Simulation summary

According to HSE06, near-interfacial oxygen vacancy in the HfO2/GaN(0001) system (a-HfO2/GaN(000-1) N-face, interface 2, 1.9 Å into the a-HfO2, site bonded to 2 Hf) (remark: one site in one model; one charge is only metastable; the glass itself may hold the carrier; this method missed its lab check; includes rebonding) has a trap energy ET − Ev in GaN band-edge reference, vertical transition -2 → -1 of 2.79 eV, a reorganisation energy released in charge state -1 after vertical charge transition from -2 of 1.06 eV and a total mass-weighted displacement, -1/-2 of 6.2 amu^½ Å.
According to HSE06, V_Ga close to the coherent Al0.25Ga0.75N/GaN(0001) heterointerface, Al0.25Ga0.75N strained to GaN (distance 1.6 Å into the Al0.25Ga0.75N from interface 1, Ga-face GaN(0001) against Al0.25Ga0.75N, site coordinated by 4 N) (remark: one site in one model; this method missed its lab check) has a trap energy ET − Ev in GaN band-edge reference, vertical transition -2 → -3 of 2.93 eV, a reorganisation energy released in charge state -3 after vertical charge transition from -2 of 0.70 eV, a trap energy ET − Ev in GaN band-edge reference, vertical transition -3 → -2 of 1.66 eV, a reorganisation energy released in charge state -2 after vertical charge transition from -3 of 0.56 eV and a total mass-weighted displacement, -2/-3 of 1.8 amu^½ Å.
At the HSE06 level, a gallium vacancy near the interface of SiO2 with the two polar faces of GaN (1.2 Å into GaN from interface 2, N-polarity (000-1) face of GaN touching SiO2, 4 bonds to N) (remark: one site in one model; includes a wider rearrangement of the stack; not converged with the cell's size; this method missed its lab check; includes rebonding) shows a trap energy ET − Ev in GaN band-edge reference, vertical transition +2 → +1 of 2.83 eV, a reorganisation energy released in charge state +1 after vertical charge transition from +2 of 1.37 eV, a trap energy ET − Ev in GaN band-edge reference, vertical transition +1 → +2 of 0.26 eV, a reorganisation energy released in charge state +2 after vertical charge transition from +1 of 1.21 eV and a total mass-weighted displacement, +2/+1 of 10.5 amu^½ Å.